First-principles data

PBEsol run on Ga2AlP3(1 0 0) slab (space group I-4m2), 7.7 Å film finished: mean distance to the nearest neighbour = 2.332 Å, distance between the film's outermost nuclei = 6.243 Å, shortest distance between two atoms = 2.317 Å
PBE run on SnGe (space group P63mc) (remark: doubtful) finished: elastic constant C44 = 24.10 GPa, Poisson's ratio (Hill average) = 0.242, longitudinal speed of sound in a polycrystal = 3.971 km/s, transverse speed of sound in a polycrystal = 2.318 km/s, elastic Debye temperature = 246.4 K
r²SCAN run on Cd6ZnS7 (space group P1), neutral Va_S center (site 6 of 7), 28-atom cell finished: calculated widest gap near the Fermi level = 2.149 eV, calculated gap between filled and empty levels = 2.149 eV
HSE06 run on Sc4YN5(1 0 0) slab (space group C2/m), 18.8 Å film finished: ionization potential = 4.3 eV